Simulation summary

With DFT (r2SCAN), we obtain for a tantalum-on-yttrium substitution (TaY) (14-fold site) in Y5Ir3 (space group P63/mcm) (1-in-20 replacement) a density of states N(E) averaged over approximately EF ± 0.4 eV of 0.707 states/eV per atom.
Calculations on a (001)-oriented surface of Zr2Sn (space group Pnma) (18.2 Å thick) with DFT (LDA) yield a density of states N(E) averaged over approximately EF ± 0.2 eV of 1.003 states/eV per atom.
Calculations on Mg2Rh3Ge2 (space group R-3m) with hybrid DFT (HSE06) yield a theoretical electronic band gap of 0.0 eV.
Calculations on MgZnPb6S8 (space group P-1) with DFT (r2SCAN) (remark: doubtful: it includes the strain energy of another functional's geometry) yield a formation energy referenced to the C2/m phases of MgPb3S4 and ZnPb3S4 of 1.209 meV atom⁻¹.